Simulation summary

r2SCAN meta-GGA predicts that LaRh2Si2N in I4/mmm has a DOS near EF (about ±0.2 eV) of 0.335 states/eV per atom, a free-carrier plasma energy averaged over all directions of 4.170 eV, an ωp (basal plane) of 4.032 eV, a c-axis unscreened plasma energy of 4.435 eV, a directionally averaged resistivity–mean free path product of 16.65 10⁻¹⁶ Ω m² and a ρ0λ within the basal plane of 16.60 10⁻¹⁶ Ω m².
LDA+SOC gives PdAu₇ in Fm3̄m a DOS near EF (about ±0.2 eV) of 0.334 states/eV per atom.
In experiments on SiO2 (amorphous), the band gap is 8.8 eV (photoconductivity threshold taken as the gap). HSE06 hybrid DFT predicts that orthorhombic tridymite (silica) in C222₁ has a theoretical band-gap energy of 7.38 eV.
r2SCAN meta-GGA predicts that CaPb₂SnTe₄ in P4/mmm (-2.4% isotropic strain within the (001) plane) has an a of 4.456 angstrom, a length of lattice vector c of 13.05 angstrom, a mass density of 6.947 g/cc, a mean nearest-neighbor separation of 3.151 angstrom, a d_min(Ca–first shell) of 3.151 angstrom and a maximum first-shell bond length around calcium of 3.273 angstrom.
PBEsol+SOC gives Ta₂Se₃ in P2₁/m a DOS near EF (about ±0.2 eV) of 0.408 states/eV per atom.
MACE-MPA-0 (machine-learned potential) predicts that BaSr₃Mg₂Sb₄ in Cm (remark: without LO-TO splitting) has a highest-frequency Γ mode without LO–TO splitting of 223 cm-1.
DFT-LDA predicts that WNi₆Zn in P4/mmm has a theoretical band-gap energy of 0.00 eV.
MACE-MPA-0 (machine-learned potential) predicts that HfNb₅N₆ in P6̄m2 has a lowest zone-center optical phonon frequency (negative if imaginary) of 82.35 cm-1.
PET-MAD-S 1.6 (machine-learned potential) predicts that copper cadmium germanium sulfide (Cu₂CdGeS₄) in I4̄2m has a formation energy of -0.55 eV per atom.
PET-OMat-S (machine-learned potential) predicts that SrCa₃S₄ in P4/mmm (uniaxial strain ∥ [110]: -0.75%) (remark: without LO-TO splitting) has a highest-frequency Γ mode without LO–TO splitting of 278 cm-1.
Measurements on Nb2InC (P63/mmc) find a band gap of 0 eV (a metal, no gap). DFT (PBEsol) gives niobium indium carbide (Nb₂InC) in R3̄m a theoretical band-gap energy of 0.00 eV.
DFT (PBEsol) gives Na₃HgF₆ in R3 (at a pressure of 12 GPa) (remark: doubtful: a missing or small moment may come from starting with too little spin, or none) a theoretical band-gap energy of 0.00 eV.
HSEsol gives Cs₂Te₅ in C2/m a theoretical lowest direct band-gap energy E_dir of 1.249 eV.
r2SCAN meta-GGA predicts that Ta₃Mn₂ in R3̄m has a lowest zone-center optical phonon frequency (negative if imaginary) of 156.8 cm-1.
vdW-DF-C09 gives Ba₄SbCl₅ in Immm a V/N of 36.4 A^3/atom.
SOGGA predicts that Ta₄CuNi₂ in Cmmm has a V/N of 14.4 A^3/atom.
HSEsol+SOC gives BaAsF in Cmcm (remark: doubtful) a DOS near EF (about ±0.2 eV) of 0.154 states/eV per atom.
DFT-LDA gives MgHfCu₂ in P4/mmm a V/N of 15.4 A^3/atom.
r2SCAN meta-GGA gives Mo2InGaO6 in Pm (remark: doubtful) a DOS spin polarization near EF of 86.95 %.
DFT (PBEsol) predicts that InAl4N2P3 in R3m (+2% biaxial strain in the (10-10) plane) has a lowest zone-center optical phonon frequency (negative if imaginary) of 57.80 cm-1.
In experiments on Cu2GeSe3 (Imm2), the band gap is 0.8 eV (thermal gap). HSE12s gives orthorhombic Cu2GeSe3 in Imm2 (remark: doubtful) a theoretical lowest direct band-gap energy E_dir of 0.315 eV.
HSE06 hybrid DFT gives Fe₃Cu in I4/mmm (remark: without LO-TO splitting) a highest-frequency Γ mode without LO–TO splitting of 289 cm-1.
WC predicts that WFe₂ScN in P4/mmm has a net spin moment of 0.00 Bohr magnetons per atom.
HISS gives delafossite PdCoO2 in R-3m (at 10 GPa) a DOS near EF (about ±0.2 eV) of 0.064 states/eV per atom.